We ran HSE06 on a nearest-neighbor Li_Al–Ti_Al pair in wurtzite aluminum nitride [P6₃mc, No. 186] (charge 0, spin 1/2, about Cs symmetry, nucleus: Al with 4 N at 1.87 to 1.91 Å, 1.89 Å from the atom with the most spin, mean of 2 alike) (remark: the isotropic part lacks core polarization) and found that its aluminum-27 A-tensor principal value closest to zero is -25.0 MHz, its intermediate-magnitude principal value of the ²⁷Al hyperfine tensor is -27.5 MHz and its aluminum-27 A-tensor principal value with the largest magnitude is -28.4 MHz.

We ran HSE06 on a nearest-neighbor N_O–Cuᵢ pair in corundum (alumina) (charge +2, spin 1, about C1 symmetry, nucleus: Al with 5 O at 1.83 to 1.99 Å and 1 N at 2.03 Å, 3.65 Å from the atom with the most spin) (remark: the isotropic part lacks core polarization) and found that its aluminum-27 A-tensor principal value closest to zero is 3.79 MHz, its intermediate-magnitude principal value of the ²⁷Al hyperfine tensor is 3.96 MHz and its aluminum-27 A-tensor principal value with the largest magnitude is 8.85 MHz.